Formula  Case  Theory  Remark  Result
monoclinic HfO2(-111) after fluorination to a coverage of 18.3 F/nm²  one impact of a neutral 25 eV He atom, incidence along the surface normal, impact parameter 1.14 Å with respect to F at height 1.0 Å and 1.30 Å with respect to Hf at depth 0.5 Å, surface temperature 0 K, depth counted downward from the top host atom  r2SCAN molecular dynamics  the total energy wasn't well conserved; one trajectory, not a mean  kinetic energy of the projectile (at 12.3 fs) 19.47 eV; kinetic energy of the projectile (at 14.4 fs) 19.34 eV; kinetic energy of the projectile (at 34.6 fs) 4.48 eV; kinetic energy of the projectile (at 43.3 fs) 8.89 eV; kinetic energy of the projectile (at 107.4 fs) 1.86 eV; kinetic energy of the projectile (at 182.8 fs) 1.09 eV
bare MgO(100)  one impact of a neutral 50 eV Ar atom, incident along the normal, on a line that passes 0.62 Å from O at the top and 1.48 Å from Mg at the top, slab at 0 K, depths below the host's highest atom, negative above it  r2SCAN molecular dynamics  one trajectory, not a mean  kinetic energy of the projectile (at 0.8 fs) 50.04 eV; kinetic energy of the projectile (at 5 fs) 50.02 eV; kinetic energy of the projectile (at 9.2 fs) 49.61 eV; kinetic energy of the projectile (at 13.4 fs) 46.56 eV; kinetic energy of the projectile (at 18 fs) 34.14 eV; kinetic energy of the projectile (at 20.1 fs) 26.71 eV
monolayer WSe2  one impact of a neutral 15 eV Ar atom, normal incidence (polar angle 0°), impact parameter 0.1 Å to the highest atom (Se), 0.10 Å to top Se and 1.81 Å to W 1.7 Å below the top, slab temperature 0 K, depths below the host's topmost atom, negative above  r2SCAN molecular dynamics  one trajectory, not a mean  kinetic energy of the projectile (at 1.3 fs) 15.01 eV; kinetic energy of the projectile (at 8.9 fs) 14.93 eV; kinetic energy of the projectile (at 16.6 fs) 14.10 eV; kinetic energy of the projectile (at 25 fs) 9.26 eV; kinetic energy of the projectile (at 31.4 fs) 2.34 eV; kinetic energy of the projectile (at 49.9 fs) 2.09 eV
β-Si3N4(0001) with Si–H and NH densities of 6.0 and 6.0 nm⁻²  one impact of a neutral 25 eV Ar atom, incidence along the surface normal, impact parameter 0.10 Å with respect to H at height 0.6 Å and 0.53 Å with respect to N at depth 0.2 Å, surface temperature 0 K, depth counted downward from the top host atom  r2SCAN molecular dynamics  one trajectory, not a mean  kinetic energy of the projectile (at 42.2 fs) 2.98 eV; kinetic energy of the projectile (at 63.5 fs) 1.04 eV; kinetic energy of the projectile (at 101.6 fs) 2.98 eV; kinetic energy of the projectile (at 130.4 fs) 4.10 eV; kinetic energy of the projectile (at 143.7 fs) 4.30 eV; kinetic energy of the projectile (at 170.3 fs) 4.38 eV
Br-terminated Si(100)-(2×1) (one Br per dimer atom)  one impact of a neutral 25 eV F atom, impinging normally, impact parameters 0.93 Å (Br, 2.1 Å above the top) and 0.70 Å (Si, at the top), slab 0 K, depth below the host's uppermost atom, negative if above  r2SCAN molecular dynamics  one trajectory, not a mean  kinetic energy of the projectile (at 26.1 fs) 20.57 eV; kinetic energy of the projectile (at 30.4 fs) 20.87 eV; kinetic energy of the projectile (at 44.7 fs) 4.14 eV; kinetic energy of the projectile (at 68.4 fs) 3.25 eV; kinetic energy of the projectile (at 160 fs) 1.78 eV; kinetic energy of the projectile (at 363.5 fs) 1.01 eV
bare (110) face of Mo  one impact of a neutral 35 eV Ar atom, normal impact on a slab at 0 K, aimed 0.1 Å away from the topmost Mo, with a top Mo atom 0.10 Å off the incident axis and another Mo, 2.1 Å deep, 1.47 Å off it, signed depth from the topmost host atom, negative outward  r2SCAN molecular dynamics  one trajectory, not a mean  kinetic energy of the projectile (at 1 fs) 35.03 eV; kinetic energy of the projectile (at 6 fs) 35.02 eV; kinetic energy of the projectile (at 11 fs) 34.91 eV; kinetic energy of the projectile (at 16 fs) 33.77 eV; kinetic energy of the projectile (at 21.4 fs) 20.91 eV; kinetic energy of the projectile (at 25.2 fs) 1.99 eV
bare amorphous InGaZnO4  one impact of a neutral 35 eV Ar atom, normally incident, aimed 0.86 Å from O at depth 2.0 Å and 1.02 Å from Zn at depth 2.0 Å, substrate temperature 0 K, depths relative to the highest substrate atom, negative above it  r2SCAN molecular dynamics  one trajectory, not a mean; a learned potential made the glass  kinetic energy of the projectile (at 34.2 fs) 2.99 eV; kinetic energy of the projectile (at 54.8 fs) 1.55 eV; kinetic energy of the projectile (at 112 fs) 0.77 eV; kinetic energy of the projectile (at 144.1 fs) 0.88 eV; kinetic energy of the projectile (at 174.1 fs) 0.92 eV; kinetic energy of the projectile (at 232.9 fs) 0.93 eV
non-crystalline SiO2 having 1.4 free OH groups per nm² of surface  one impact of a neutral 25 eV Kr atom, incident along the normal, aimed at a point 0.1 Å from the highest Si atom, on a line that passes 1.28 Å from O at the top and 1.96 Å from H 0.1 Å above the top, slab at 0 K, depths below the host's highest atom, negative above it  r2SCAN molecular dynamics  the total energy wasn't well conserved; one trajectory, not a mean; a learned potential made the glass  kinetic energy of the projectile (at 121.3 fs) 0.34 eV; kinetic energy of the projectile (at 161.8 fs) 0.36 eV; kinetic energy of the projectile (at 203.2 fs) 0.42 eV; kinetic energy of the projectile (at 284 fs) 0.51 eV; kinetic energy of the projectile (at 324.5 fs) 0.53 eV